Calculated properties

FeCoB₂ [P2₁/m, No. 11], ordering with P21/m symmetry, 60% of pairs unlike
functional: PBEsol+DMFT
largest lasting magnetic moment of any d shell in the paramagnetic regime: 0.547 μB
largest equal-time local magnetic moment of any d shell: 1.749 μB
m*/m_band: 1.817